Computed values

We ran PBEsol on r2SCAN+rVV10 geometries on an unsupported (101) nanosheet comprising 8 cationic layers of orthorhombic Pca21-HfO₂ (polar axis c, 1×2 cell, with 3 × (F⁻ added on the positive face and O replaced by F on the negative face) per 73 Å² cell) (remark: not checked against measurements; includes the effect of the field from its faces' net charge) and found that its excess energy normalised to surface area, averaged over both sides, taking the crystal and free HF and H₂O at 0 K as zero is 0.862 J/m^2, its E − E_ref (ref.: bulk monoclinic P21/c with isolated HF and H₂O at 0 K) is 304.9 meV per cation and its energy change relative to the clean slab per surface charge pair added, with HF uptake and H₂O release (negative if favourable) is -3.354 eV.